First-principles data

DFT-r2SCAN predicts that monoclinic Fe15 P64 Ru1 (C2) has a density of 4.28 g/cm³, an energy above competing phases of 30 meV/atom and a cohesive energy of 4.00 eV/atom.
r2SCAN+rVV10 predicts that orthorhombic O3 Sn2 Sr1 (Pcca) has a density of 4.59 g/cm³, an energy above competing phases of 133 meV/atom and a cohesive energy of 4.87 eV/atom.
DFT-r2SCAN predicts that orthorhombic Pd3 Sc1 Zn2 (Cmmm) has a density of 9.09 g/cm³, an energy above competing phases of 14 meV/atom, a cohesive energy of 3.93 eV/atom and a states at Fermi level of 0.26 per eV per atom.
DFT-r2SCAN predicts that monoclinic Cu3 Si2 Sr1 (C2/m) has a density of 5.55 g/cm³, an energy above competing phases of 54 meV/atom, a cohesive energy of 4.08 eV/atom and a states at Fermi level of 0.40 per eV per atom.
r2SCAN+rVV10 predicts that SO2 (Aea2) has a density of 2.09 g/cm³, an energy above competing phases of -32 meV/atom and a cohesive energy of 3.99 eV/atom. When SO2 (phase not stated) is measured, the density is 1.928 g/cm³ (82 K).
DFT-r2SCAN predicts that ZnInGaS4 (I-4) has a density of 3.94 g/cm³, an energy above competing phases of 3 meV/atom and a cohesive energy of 3.50 eV/atom.
DFT-r2SCAN gives orthorhombic Ir1 Mn1 Si1 (Pnma) a density of 10.71 g/cm³, an energy above competing phases of -122 meV/atom, a cohesive energy of 5.72 eV/atom and a states at Fermi level of 0.05 per eV per atom.
r2SCAN+U+rVV10 predicts that tetragonal Fe1 O6 Sb1 V1 (P4_2nm) has a density of 5.67 g/cm³ and an energy above competing phases of -6 meV/atom.
r2SCAN+rVV10 predicts that tetragonal Ag1 Na2 Sn2 (I4_1/amd) has a density of 5.35 g/cm³, an energy above competing phases of 22 meV/atom, a cohesive energy of 2.67 eV/atom and a states at Fermi level of 0.22 per eV per atom.
DFT-r2SCAN predicts that orthorhombic Be1 Gd2 O5 Sr1 (Pnma) has a density of 7.38 g/cm³, an energy above competing phases of 94 meV/atom and a cohesive energy of 6.39 eV/atom.
r2SCAN+rVV10 predicts that tetragonal Hg1 Sn1 Te4 Tl2 (I-42m) has a density of 7.90 g/cm³, an energy above competing phases of -17 meV/atom and a cohesive energy of 2.66 eV/atom.
DFT-r2SCAN predicts that CaAg3Ga2 (Cmmm) has a density of 7.15 g/cm³, an energy above competing phases of 49 meV/atom, a cohesive energy of 2.98 eV/atom and a states at Fermi level of 0.33 per eV per atom.
rev-vdW-DF2 gives Sn3TeSe2 (P-3m1) a density of 6.14 g/cm³, an energy above competing phases of 8 meV/atom and a states at Fermi level of 0.01 per eV per atom.
r2SCAN+U predicts that Ruddlesden-Popper Sr3Fe2O7 has a density of 5.41 g/cm³ and a states at Fermi level of 0.092 per eV per atom.
r2SCAN+rVV10 gives cubic Cr3 N1 Ta3 (Fd-3m) a density of 12.86 g/cm³, an energy above competing phases of 31 meV/atom, a cohesive energy of 6.30 eV/atom and a states at Fermi level of 0.60 per eV per atom.
DFT-r2SCAN gives tetragonal Bi1 Pd2 Sc5 (I4/mcm) a density of 6.23 g/cm³, an energy above competing phases of 35 meV/atom, a cohesive energy of 4.52 eV/atom and a states at Fermi level of 0.64 per eV per atom.